DFT results

r²SCAN+D3(BJ) predicts that Sr2SeS in P4/mmm has a hole mass (harmonic mean over directions) of 0.495 m_e and an energy of mixing from SrSe and SrS in the Fm-3m structure of 14.23 meV/atom. RPBE gives rhombohedral AlGaO<sub>3</sub> in R32 (remark: doubtful) a hole mass (harmonic mean over directions) of 1.657 m_e. r²SCAN+D3(BJ) predicts that monoclinic Mo<sub>4</sub>S<sub>5</sub>SeTe<sub>2</sub> in Cm has a hole mass (harmonic mean over directions) of 1.009 m_e. r²SCAN gives orthorhombic Ga<sub>4</sub>In<sub>4</sub>As<sub>3</sub>P<sub>5</sub> in Amm2 a hole mass (harmonic mean over directions) of 0.159 m_e and an energy of mixing from InGaAs2 and InGaP2 in the Amm2 structure of 3.736 meV/atom. LDA gives Cs4Sb3As3 in Cm (remark: doubtful: the gap is so narrow that the bands may be inverted) a hole mass (harmonic mean over directions) of 0.426 m_e. rVV10 gives a sheet of MnSb2F12 in P-1 (1 layer) (remark: doubtful) a hole mass (harmonic mean over directions) of 3.014 m_e. vdW-DF-cx predicts that MoO3-II in P21/m (remark: doubtful) has a hole mass (harmonic mean over directions) of 1.693 m_e. GGA-PBEsol gives In2Ga2AlAs5 in Cm (remark: doubtful: the gap is so narrow that the bands may be inverted) a hole mass (harmonic mean over directions) of 0.050 m_e. optB88-vdW gives Bi2TeSSe in Pm, No. 6 (remark: doubtful) a hole mass (harmonic mean over directions) of 0.205 m_e. GGA-PBE gives monoclinic Al<sub>2</sub>Ga<sub>2</sub>SbAs<sub>3</sub> in Pm (remark: doubtful: the gap is so narrow that the bands may be inverted) a hole mass (harmonic mean over directions) of 0.080 m_e. GGA-PBE gives orthorhombic Al<sub>2</sub>AsSb in Pmm2 a hole mass (harmonic mean over directions) of 0.295 m_e. GGA-PBEsol predicts that trigonal Zn<sub>2</sub>HgTe<sub>3</sub> in P3m1 (remark: doubtful: the gap is so narrow that the bands may be inverted) has a hole mass (harmonic mean over directions) of 0.068 m_e.